Formula & Case & Functional & Remark & Change in adsorbate binding energy from the clean surface (positive = weakened, negative = strengthened) [eV] \\
\hline
Mo(N(CH3)2)4 adsorbed on Mo(110) precovered with 3.4 C2H5 per nm² & lateral cell area: 1.75 nm² & optB88-vdW//rev-vdW-DF2 & the same calculation in rev-vdW-DF2 missed its lab check on clean surfaces; an adsorbed state may be short-lived & 1.35 \\